Compound & Symmetry & Case & Theory & Result \\
\hline
Ti2ZrVGe2 & P-4m2 & -1.5% biaxial strain in the (001) plane, other dimensions held & r2SCAN+rVV10 & density of states N(E) averaged over approximately EF ± 0.2 eV 0.823 states/eV per atom \\
hexagonal WPt₅ & P6̄2m, hexagonal & at a pressure of 6 GPa & OFR2 & density of states N(E) averaged over approximately EF ± 0.2 eV 1.054 states/eV per atom \\
hexagonal Ru₆GeSi₂ & P6̄2m, hexagonal & - & r2SCAN meta-GGA & density of states N(E) averaged over approximately EF ± 0.2 eV 0.790 states/eV per atom \\
cubic ScTiMo₄ & F4̄3m, cubic & in the ScHfMo₄ lattice & SOGGA & density of states N(E) averaged over approximately EF ± 0.2 eV 0.791 states/eV per atom \\
L10 PtCd & - & - & TPSS & density of states N(E) averaged over approximately EF ± 0.2 eV 0.280 states/eV per atom; avg. Fermi velocity vF 10.03 10⁵ m/s; direction-averaged Drude plasma frequency 7.099 eV; intraband plasma energy for polarisation parallel to the basal plane 6.558 eV; ħω_p,c 8.075 eV; directionally averaged resistivity–mean free path product 11.04 10⁻¹⁶ Ω m² \\
tetragonal Ti₂PdNi₃Al₂ & P4̄m2, tetragonal & shear strain of +4.5% between the [001] and [100] directions & HSEsol+SOC & density of states N(E) averaged over approximately EF ± 0.2 eV 0.491 states/eV per atom; E_strained − E_unstrained 4.577 meV per atom; shear component of the stress tensor 3.404 GPa \\
trigonal Nb₂Ta₂CN₃ & P3m1, trigonal & in the Nb₂Mo₂CN₃ lattice & optPBE-vdW & density of states N(E) averaged over approximately EF ± 0.2 eV 0.494 states/eV per atom \\
cubic Y₂CuGa & Fm3̄m, cubic & - & DFT (PBEsol) & density of states N(E) averaged over approximately EF ± 0.2 eV 0.816 states/eV per atom; avg. Fermi velocity vF 2.320 10⁵ m/s; G_VRH 36.59 GPa; VRH Young's modulus 94.41 GPa; second-order elastic constant C11 112.7 GPa; second-order elastic constant C12 56.19 GPa \\
InAu2Bi & Pm & at 8 GPa & TM & density of states N(E) averaged over approximately EF ± 0.2 eV 0.360 states/eV per atom; avg. Fermi velocity vF 10.08 10⁵ m/s \\
AlSb & P63/mmc & - & r2SCAN meta-GGA & density of states N(E) averaged over approximately EF ± 0.2 eV 0.322 states/eV per atom; avg. Fermi velocity vF 8.228 10⁵ m/s \\
hexagonal Ti₂RhPtGa₂ & P6̄m2, hexagonal & +0.8% isotropic strain within the (0001) plane & HSE06 hybrid DFT & density of states N(E) averaged over approximately EF ± 0.2 eV 0.355 states/eV per atom; E_strained − E_unstrained 1.841 meV per atom; mean in-plane stress σ∥ (positive = tensile) 2.886 GPa \\
tetragonal LaAgSb & I4₁md, tetragonal & - & HSE06 hybrid DFT & density of states N(E) averaged over approximately EF ± 0.2 eV 0.493 states/eV per atom \\
rhombohedral VS₂ & R3̄m, rhombohedral & +1.6% isotropic strain within the (0001) plane & TM & density of states N(E) averaged over approximately EF ± 0.2 eV 0.429 states/eV per atom; avg. Fermi velocity vF 3.347 10⁵ m/s; near-EF spin polarization 0.86 %; largest local spin magnetic moment μ_spin 0.711 μB \\
trigonal MoMn₂O₆ & P3̄1m, trigonal & - & r2SCAN+rVV10 & density of states N(E) averaged over approximately EF ± 0.2 eV 0.196 states/eV per atom; near-EF spin polarization 35.27 %; largest local spin magnetic moment μ_spin 2.967 μB \\
tetragonal Sc₄In₂N & I4/mmm, tetragonal & - & SOGGA & density of states N(E) averaged over approximately EF ± 0.2 eV 0.698 states/eV per atom \\
tetragonal ZrAgAl & I4mm, tetragonal & - & HISS & density of states N(E) averaged over approximately EF ± 0.2 eV 0.327 states/eV per atom; avg. Fermi velocity vF 6.102 10⁵ m/s \\